Computed values

ZnO (space group P63mc) with 2.08% Mo occupancy of the Zn sites (8.8×10²⁰ Mo atoms per cm³), periodically repeated neutral dopants, lattice constants fixed at the undoped r2SCAN values, no SOC | r²SCAN (remark: not checked against measurements) | cell volume times rms matrix element of the dopant potential between conduction states separated by 0.60 Å⁻¹ and lying 1.05 eV from the band edge: 21 eV Å³
cleavage of free CoCl$_2$(NH$_3$)⁺ into CoCl$_2$ and NH$_3$ with the charge remaining on CoCl$_2$ | ωB97M-V//ωB97X-D3(BJ) (remark: not checked against measurements) | ΔE$_{diss}$(0 K): 2.53 eV
alpha-quartz SiO2 (P3221), C on Si's site next to F on O's site, charge +1, atom: O with 1 C at 1.28 Å and 1 Si at 1.71 Å, 1.3 Å from the defect | PBEsol ΔSCF on r²SCAN geometries (remark: such values missed their lab check) | O 1s core-level shift (CLS) referenced to the ideal bulk crystal: 2.78 eV
clean Mo(110), reaction [C2H5O]* + MoO2Cl2 → Cl* + [C2H5O]MoO2Cl* at a full inhibitor layer of ethanol (bound by EtOH → C2H5O* + ½ H2; 5.9 per nm²), 1.54 nm² periodic slab model | r²SCAN+rVV10 (remark: not checked against measurements; other bonds change too; the separated products may be too high) | energy of the separated products relative to the separated reactants: -0.58 eV
monoclinic hafnium(IV) oxide (P2$_1$/c, #14), Ni atom occupying a Hf lattice site, charge 0, spin 1, about C1 symmetry, nucleus: Ni with 6 O at 1.86 to 2.18 Å, part of the defect and with the most spin | PBEsol on HSE06 geometries (remark: transition-metal guests' couplings missed their lab check; the ground state is unsure; not a gapped ground state in this method; much of the isotropic part may be the PAW potential's error; the orbital term is left out, and may be large) | isotropic component of the nickel-61 hyperfine tensor: 27.7 MHz
amorphous Al2O3 with 7.2 F per nm², reaction Al* + pyridine(g) → Al(py)* (py = pyridine) at a top Al atom (originally bonded to 2 O and 2 F), 1.11 nm² cell | ωB97M-V//r²SCAN+rVV10 (remark: not checked against measurements; one patch of a glass that a learned potential made; the surface is metastable, as it has a lower form) | reaction energy of ligand uptake: -1.95 eV
Si$_{22}$C$_{22}$O$_{33}$H$_{66}$ supercell representing low-k OSG (SiCOH) with one terminal methyl per Si, sampled over 5 simulation boxes of 143 atoms | r²SCAN+rVV10 (remark: the glass is a bond-switching model) | density: 1.49 g/cm³
gas-phase reaction Hf(NMe2)3(OiPr) → Hf(NMe2)3(OH) + propene | PBE0-D3(BJ) (remark: not checked against measurements) | reaction enthalpy at 298 K: 79.0 kJ/mol | reaction entropy at 298 K and 1 bar: 188 J/(mol K)
cubic gallium monoarsenide, F atom occupying an As lattice site, charge +1, spin 1/2, about Cs symmetry, nucleus: As with 4 Ga at 2.44 to 2.46 Å, 2.45 Å from the atom with the most spin, mean of 2 alike | PBEsol on HSE06 geometries (remark: this charge is never the stable one; the isotropic part lacks core polarization; in a test radical the isotropic part was over 25% off the all-electron value) | isotropic part of the ⁷⁵As hyperfine interaction: 46.0 MHz | axial component T of the As-75 hyperfine tensor (A∥ = a$_{iso}$ + 2T): 15.5 MHz
gaseous BH2I, name: iodoborane | binary-encounter-Bethe (BEB) theory on Hartree-Fock orbitals with an ωB97M-V threshold (remark: not checked against measurements) | total ionization cross section at an incident electron energy of 70 eV: 7.79 Å² | total ionization cross section at an incident electron energy of 100 eV: 7.17 Å² | total ionization cross section at an incident electron energy of 200 eV: 5.25 Å² | total ionization cross section at an incident electron energy of 500 eV: 2.90 Å² | total ionization cross section at an incident electron energy of 1000 eV: 1.71 Å²
hydroxyl-covered hexagonal La$_2$O$_3$(0001) bearing 10.0 OH groups per square nanometer, N atom (in C6H18HfN3; bonded to 2 C and Hf; accepting an H bond from O; one of 3 alike) of the adsorbed product of the step O-H* + Hf(NMe2)4 → O-Hf(NMe2)3* + HNMe2, 0.83 nm⁻² coverage | r²SCAN+rVV10 (remark: one of several forms of this termination; the surface is metastable, as it has a lower form; the product may have lower forms) | N–C bond length: 1.45 Å | N–Hf bond length: 2.17 Å | H···A hydrogen-bond length (accepted from O): 2.04 Å | vertical position with respect to the top non-H surface atom prior to adsorption: 1.8 Å
bare Ru(0001), reaction [C2H5O]* + HfCp(NMe2)3 → NMe2* + [C2H5O]Hf(C5H5)(NMe2)2 (HfCp(NMe2)3 = (cyclopentadienyl)tris(dimethylamido)hafnium) at a full inhibitor layer of ethanol (bound by EtOH → C2H5O* + ½ H2; 5.7 per nm²), 1.57 nm² cell | optB88-vdW//r²SCAN+rVV10 (remark: not checked against measurements) | energy change of reaction from isolated reactants to adsorbed products: -0.39 eV | energy of the separated products relative to the separated reactants: 0.08 eV